CH3CNC(CH2)CH2* → CH3CNC(CH)CH2* + H* step on a θ-CuAl2(101) slab with mixed Al/Cu termination
functional: optB88-vdW//rev-vdW-DF2
remark: not checked against measurements
ΔE_rxn (species adsorbed separately): 0.59 eV

SiF2CH3(a) → CH3(a) + SiF2(a) on the platinum (111) surface
functional: RPBE//rev-vdW-DF2
remark: not checked against measurements
ΔE_rxn (species adsorbed separately): -0.24 eV

reaction Ni(tmeda)Cl2* → NiCl2* + tmeda* on Ni(111), tmeda: tetramethylethylenediamine
functional: rev-vdW-DF2
remark: this method puts whole depositions too far uphill
ΔE_rxn (species adsorbed separately): -0.48 eV

reaction cyclo[C(CH)CCCHCH]* → CHCCHCHCC* on Al-terminated D023-ZrAl3(110)
functional: r²SCAN+rVV10//rev-vdW-DF2
remark: not checked against measurements
ΔE_rxn (species adsorbed separately): 0.75 eV

SiBr3N(CH3)2* decomposition to N(CH3)2* and SiBr3* over the Si-terminated (210) facet of HfSi (lattice parameters ordered b < c < a)
functional: RPBE//rev-vdW-DF2
remark: not checked against measurements
ΔE_rxn (species adsorbed separately): -1.30 eV

dissociation of adsorbed AlH(CH3)2 into adsorbed Al(CH3)2 and H on Al/Sc-terminated Al3Sc(111) with 8.6 preadsorbed Br atoms per nm², 1.16 nm² cell
functional: optB88-vdW//rev-vdW-DF2
remark: this method puts whole depositions too far uphill; the layer rearranges into a higher form than its reference, and a lower one may exist; an adsorbed state may be short-lived
ΔE_rxn (species adsorbed separately): -0.68 eV

*CH3OH → *CH3O + *H on (CH3)3CN*-precovered Mo(110), 2.9 (CH3)3CN* nm⁻², 1.75 nm² cell
functional: rev-vdW-DF2
remark: not checked against measurements
ΔE_rxn (species adsorbed separately): -1.67 eV

MoOBr* dissociation to MoBr* and O* on Mo/Si-terminated t-MoSi2(110)
functional: rev-vdW-DF2
remark: this method puts whole depositions too far uphill
ΔE_rxn (species adsorbed separately): 0.79 eV